Computed values

Task: estimate the HSE06 result for LaMg3 (P63/mmc, No. 194) (remark: doubtful: it includes the strain energy of another functional's geometry).
Answer: E_form -0.1 eV/atom
In experiments on LaMg3 (Fm-3m), the formation enthalpy is -12.9 kcal/mol (298 K).